First-principles data

compound, case, method, remark, quadrupole coupling C_Q of ⁶⁷Zn [MHz]
amorphous InGaZnO4 cooled from the melt at 270 K/ps, "Zn atom (bonded to 4 O; to 5 O without the defect; 2.59 Å from the defect) at an O vacancy (charge 0; the missing O was bonded to 1 In, 2 Ga and 1 Zn; nearest metals In at 1.2 Å, Ga at 1.7 Å, Ga at 2.3 Å, Zn at 2.6 Å and In at 3.6 Å)", HSE06 on r2SCAN geometries, such values missed their lab check; a learned potential made the glass, 19.8